[HSE06] wurtzite AlN [P6_3mc, hexagonal], interstitial carbon atom, charge 0, spin 1, about Cs symmetry, nucleus: Al with 3 N at 1.86 to 1.87 Å and 1 C at 1.91 Å, 1.91 Å from the atom with the most spin, mean of 2 alike (remark: the ground state is unsure): aluminum-27 nuclear quadrupole coupling eQV_zz/h = 5.51 MHz, η_Q = 0.12, net unpaired spin inside the atomic Voronoi polyhedron = 0.082 electrons, l = 0 projected spin population in the atom's PAW sphere = 0.018 electrons, p-projected spin magnetization within the atom's PAW sphere = 0.035 electrons, N_d↑ − N_d↓ in the atom's PAW sphere = 0.017 electrons
[r2SCAN on HSE06 geometries] α-Al2O3, silicon substitutional on aluminum, charge 0, spin 1/2, about C3 symmetry, nucleus: Al with 6 O at 1.80 to 1.98 Å, 3.7 Å from the atom with the most spin, mean of 3 alike (remark: this charge is never the stable one): aluminum-27 nuclear quadrupole coupling eQV_zz/h = -4.44 MHz, net unpaired spin inside the atomic Voronoi polyhedron = 0.004 electrons